Computed values

At the DFT-r2SCAN level, Ta4NiIr7 (space group C2/m) (+1% biaxial strain in the (001) plane) shows a density of states within about 0.4 eV of the Fermi energy of 0.545 states/eV per atom, a strain energy of 4.515 meV/atom and a ⟨σ∥⟩ (tension positive) of 4.781 GPa.